First-principles data

Formula  Space group  Case  Method  Remark  Result
mercury iodide (HgI2)  -  neutral vacant mercury site (Va_{Hg}) in a sheet, supercell size: 24 atoms  LDA  doubtful  electron affinity 4.91 eV
Sn2BO3Br  P321  -  HSE06  -  lattice constant a 4.877 Å; lattice constant c 6.704 Å; density 4.523 g/cm³; mean distance to the nearest neighbour 1.906 Å; mean distance from Br to its 14 nearest neighbours 3.507 Å
Pd6Cu2Ge  P-62m  neutral Pd vacancy (12-fold site), 27-atom cell  r2SCAN+D3(BJ)  -  density of states within about 0.4 eV of the Fermi level 0.559 states/eV per atom
lithium strontium phosphide (LiSrP)  No. 62  -  r2SCAN  -  transverse speed of sound in a polycrystal 3.070 km/s; elastic Debye temperature 362.4 K